zinc-blende ZnSe (space group F-43m, cubic), nearest-neighbor N(Se)–Li(Zn) pair by DFT-HSE06 -> total spin moment for q = -1 1 μB, total spin moment for q = -2 0 μB
Si2N2O (space group Cmc2_1, orthorhombic), nearest-neighbor V(N)–Al(Si) pair by DFT-HSE06 (remark: Al_Si–v_N can rearrange into a lower defect) -> total spin moment for q = 0 0 μB, total spin moment for q = -1 1 μB, total spin moment for q = -2 0 μB
α-quartz SiO2, C(O) by DFT-HSE06 -> total spin moment for q = +2 0 μB, total spin moment for q = 0 2 μB, total spin moment for q = -1 1 μB, total spin moment for q = -2 0 μB
2H-AlN, nearest-neighbor Sc(Al)–Mg(Al) pair by DFT-HSE06 -> total spin moment for q = 0 1 μB, total spin moment for q = -1 0 μB
m-HfO2, nearest-neighbor W(Hf)–Ca(Hf) pair by DFT-HSE06 (remark: the host may rearrange around Ca_Hf–W_Hf(+2)) -> total spin moment for q = +2 0 μB
monoclinic ZrO2, nearest-neighbor Ta(Zr)–Mg(Zr) pair by DFT-HSE06 (remark: the host may rearrange around Mg_Zr–Ta_Zr(+1)) -> total spin moment for q = +1 0 μB
4H-SiC, nearest-neighbor F(i)–Cl(C) pair by DFT-HSE06 -> total spin moment for q = +2 0 μB, total spin moment for q = +1 1 μB, total spin moment for q = 0 0 μB, total spin moment for q = -1 1 μB
cubic CaF2, V(Ca) by DFT-HSE06 -> total spin moment for q = -1 1 μB, total spin moment for q = -2 0 μB
β-Si3N4, nearest-neighbor Mg(Si)–Mg(Si) pair by DFT-HSE06 (remark: the host may rearrange around Mg_Si–Mg_Si(+1); a lower state of Mg_Si–Mg_Si(+1) may be missing) -> total spin moment for q = +1 3 μB
wurtzite GaN (space group P63mc), C on Ga's site by DFT-HSE06 -> total spin moment for q = +2 1 μB, total spin moment for q = +1 0 μB
anatase TiO2 (space group I41/amd), Al on Ti's site next to N on O's site by DFT-HSE06 (remark: Al_Ti–N_O(+6) may not be converged) -> total spin moment for q = +6 0 μB
InGaZnO4 (space group P2/m), Ga on Zn's site, an ordered alloy by DFT-HSE06 -> total spin moment for q = +1 0 μB